compound; case; theory; remark; initial-state indium 1s core-electron binding energy minus its mean value in the film without defects [eV]; initial-state ΔBE(In 1s) vs. the same atom without the defect [eV]
non-crystalline InGaZnO4 formed by cooling at 270 kelvin per picosecond; "In atom (bonded to 6 O; 3.83 Å from the defect) at an O vacancy holding one H (charge -1; as H on metal; the missing O was bonded to 1 In, 1 Ga and 2 Zn; nearest metals Zn at 1.7 Å, Zn at 1.8 Å, Ga at 1.8 Å, In at 2.6 Å and Zn at 3.3 Å)"; r2SCAN; "not checked against measurements; a learned potential made the glass; it may ionize in a larger cell; metals trap two of the electrons, and in HSE06 such forms are almost never as stable as charge +1; without the cell's charged background, about 0.2 eV higher per unit of positive charge; with the core hole its sign may differ"; 0.02; 0.01
amorphous phase of In-Ga-Zn-O with 5:1:3 cation stoichiometry; "In atom (bonded to 6 O; to 5 O without the defect; 3.87 Å from the defect) at an O vacancy (charge 0; the missing O was bonded to 1 Ga and 2 Zn; nearest metals Ga at 1.6 Å, Zn at 1.7 Å, Zn at 1.8 Å, In at 3.0 Å and Ga at 3.4 Å)"; r2SCAN; "not checked against measurements; a learned potential made the glass; with the core hole its sign may differ"; -0.37; 0.00
amorphous phase of In-Ga-Zn-O with 2:1:2 cation stoichiometry; "In atom (bonded to 5 O and 1 H; to 5 O without the defect; 2.44 Å from the defect) at interstitial H (charge -1; as H on metal; nearest metals Zn at 1.7 Å, In at 1.8 Å, In at 2.4 Å, In at 3.1 Å and Zn at 3.6 Å)"; r2SCAN; "not checked against measurements; a learned potential made the glass; usually not the lowest form at this charge; without the cell's charged background, about 0.2 eV higher per unit of positive charge; with the core hole its sign may differ"; 0.13; -0.14
amorphous In-Ga-Zn oxide (In:Ga:Zn = 10:1:1); "In atom (bonded to 5 O; 3.39 Å from the defect) at interstitial H (charge +1; as a hydroxyl; nearest metals In at 2.5 Å, In at 2.7 Å, Ga at 2.7 Å, In at 2.8 Å and In at 2.9 Å)"; r2SCAN; "not checked against measurements; a learned potential made the glass; includes a lasting rearrangement of the glass; without the cell's charged background, about 0.2 eV higher per unit of positive charge; with the core hole its sign may differ"; 0.46; 0.34
glassy In2O3; "In atom (bonded to 5 O; 2.58 Å from the defect) at interstitial H (charge -1; as H on metal; nearest metals In at 1.9 Å, In at 1.9 Å, In at 2.6 Å, In at 2.6 Å and In at 3.8 Å)"; r2SCAN; "not checked against measurements; a learned potential made the glass; usually not the lowest form at this charge; without the cell's charged background, about 0.2 eV higher per unit of positive charge; with the core hole its sign may differ"; -0.25; 0.08
In-Ga-O in the amorphous phase (In:Ga at. ratio 1:1); "In atom (bonded to 5 O; 3.61 Å from the defect) at an O vacancy holding one H (charge +1; as H on metal; the missing O was bonded to 1 In and 2 Ga; nearest metals Ga at 1.8 Å, Ga at 2.2 Å, In at 2.5 Å, Ga at 2.8 Å and In at 3.6 Å)"; r2SCAN; "not checked against measurements; a learned potential made the glass; without the cell's charged background, about 0.2 eV higher per unit of positive charge; with the core hole its sign may differ"; -0.22; 0.01
amorphous phase of In-Ga-Zn-O with 2:1:1 cation stoichiometry; "In atom (bonded to 5 O; to 6 O without the defect; 2.70 Å from the defect) at an O vacancy (charge +2; the missing O was bonded to 2 In and 1 Ga; nearest metals In at 2.3 Å, Ga at 2.4 Å, In at 2.4 Å, In at 2.7 Å and Ga at 3.5 Å)"; r2SCAN; "not checked against measurements; a learned potential made the glass; includes a lasting rearrangement of the glass; without the cell's charged background, about 0.2 eV higher per unit of positive charge; with the core hole its sign may differ"; 0.19; -0.02
In-Zn-O in the amorphous phase (In:Zn at. ratio 5:1); "In atom (with a share of the trapped electrons; neighbours O at 2.10, 2.19, 2.32, 2.34 and 2.47 Å; nearest metal In at 2.84 Å; 2.22 Å from the defect) at an O vacancy (charge 0; the missing O was bonded to 4 In; nearest metals In at 2.1 Å, In at 2.2 Å, In at 2.6 Å, In at 2.7 Å and Zn at 3.3 Å)"; r2SCAN; "not checked against measurements; a learned potential made the glass; the structure isn't a minimum in HSE06; with the core hole its sign may differ"; 0.34; 0.21
amorphous phase of In-Ga-Zn-O with 4:2:3 cation stoichiometry; "In atom (bonded to 6 O; 3.86 Å from the defect) at an O vacancy holding one H (charge +1; as H on metal; the missing O was bonded to 1 In, 1 Ga and 2 Zn; nearest metals Zn at 1.8 Å, Zn at 2.1 Å, In at 2.5 Å, Ga at 2.9 Å and Zn at 3.4 Å)"; r2SCAN; "not checked against measurements; a learned potential made the glass; without the cell's charged background, about 0.2 eV higher per unit of positive charge; with the core hole its sign may differ"; 0.01; 0.09
amorphous In-Ga-Zn oxide (In:Ga:Zn = 1:2:1); "In atom (bonded to 6 O; 2.62 Å from the defect) at interstitial H (charge -1; as a hydroxyl; nearest metals In at 2.6 Å, Ga at 2.6 Å, In at 2.6 Å, Ga at 2.9 Å and Ga at 3.3 Å)"; r2SCAN; "not checked against measurements; a learned potential made the glass; metals trap two of the electrons, and in HSE06 such forms are almost never as stable as charge +1; includes a lasting rearrangement of the glass; without the cell's charged background, about 0.2 eV higher per unit of positive charge; with the core hole its sign may differ"; -0.79; -0.05
amorphous phase of In-Ga-Zn-O with 5:1:6 cation stoichiometry; "In atom (neighbours O at 2.03, 2.13, 2.22 and 2.24 Å; H at 1.85 Å; nearest metal Ga at 2.85 Å; 1.85 Å from the defect) at an O vacancy holding one H (charge -1; as H on metal; the missing O was bonded to 1 In, 1 Ga and 2 Zn; nearest metals Zn at 2.0 Å, In at 2.1 Å, Zn at 2.3 Å, Ga at 2.4 Å and Zn at 2.9 Å)"; r2SCAN; "not checked against measurements; a learned potential made the glass; it may ionize in a larger cell; metals trap two of the electrons, and in HSE06 such forms are almost never as stable as charge +1; without the cell's charged background, about 0.2 eV higher per unit of positive charge; with the core hole its sign may differ"; 0.11; 0.46
amorphous phase of In-Ga-Zn-O with 1:3:2 cation stoichiometry; "In atom (bonded to 5 O; to 6 O without the defect; 2.76 Å from the defect) at interstitial H (charge -1; as H on metal; nearest metals Zn at 1.9 Å, In at 1.9 Å, Ga at 2.6 Å, In at 2.8 Å and Zn at 2.8 Å)"; r2SCAN; "not checked against measurements; a learned potential made the glass; usually not the lowest form at this charge; includes a lasting rearrangement of the glass; without the cell's charged background, about 0.2 eV higher per unit of positive charge; with the core hole its sign may differ"; -0.06; -0.06
In-Ga-O in the amorphous phase (In:Ga at. ratio 3:1); "In atom (bonded to 5 O; to 6 O without the defect; 3.42 Å from the defect) at interstitial H (charge -1; as a hydroxyl; nearest metals Ga at 2.5 Å, In at 2.6 Å, In at 2.9 Å, Ga at 3.0 Å and In at 3.1 Å)"; r2SCAN; "not checked against measurements; a learned potential made the glass; metals trap two of the electrons, and in HSE06 such forms are almost never as stable as charge +1; without the cell's charged background, about 0.2 eV higher per unit of positive charge; with the core hole its sign may differ"; 0.38; 0.30
amorphous phase of In-Ga-Zn-O with 3:1:1 cation stoichiometry; "In atom (bonded to 5 O; 3.24 Å from the defect) at interstitial H (charge -1; as H on metal; nearest metals In at 1.9 Å, In at 2.1 Å, In at 2.9 Å, In at 3.2 Å and In at 3.7 Å)"; r2SCAN; "not checked against measurements; a learned potential made the glass; usually not the lowest form at this charge; includes a lasting rearrangement of the glass; without the cell's charged background, about 0.2 eV higher per unit of positive charge; with the core hole its sign may differ"; 0.10; -0.07
amorphous phase of In-Ga-Zn-O with 4:1:1 cation stoichiometry; "In atom (bonded to 5 O and 1 H; to 5 O without the defect; 2.04 Å from the defect) at interstitial H (charge -1; as H on metal; nearest metals In at 1.9 Å, Zn at 2.0 Å, In at 2.0 Å, Ga at 3.2 Å and In at 3.5 Å)"; r2SCAN; "not checked against measurements; a learned potential made the glass; usually not the lowest form at this charge; without the cell's charged background, about 0.2 eV higher per unit of positive charge; with the core hole its sign may differ"; -0.20; -0.03
In-Zn-O in the amorphous phase (In:Zn at. ratio 2:1); "In atom (bonded to 7 O; to 6 O without the defect; 3.69 Å from the defect) at interstitial H (charge -1; as H on metal; nearest metals In at 1.9 Å, In at 1.9 Å, In at 3.0 Å, In at 3.1 Å and In at 3.4 Å)"; r2SCAN; "not checked against measurements; a learned potential made the glass; the structure isn't a minimum in HSE06; usually not the lowest form at this charge; without the cell's charged background, about 0.2 eV higher per unit of positive charge; with the core hole its sign may differ"; -0.20; -0.17
amorphous phase of In-Ga-Zn-O with 1:1:2 cation stoichiometry; "In atom (bonded to 5 O; 2.65 Å from the defect) at interstitial H (charge +1; as a hydroxyl; nearest metals In at 2.5 Å, In at 2.6 Å, Zn at 2.7 Å, In at 2.8 Å and Zn at 2.8 Å)"; r2SCAN; "not checked against measurements; a learned potential made the glass; without the cell's charged background, about 0.2 eV higher per unit of positive charge; with the core hole its sign may differ"; 0.16; 0.09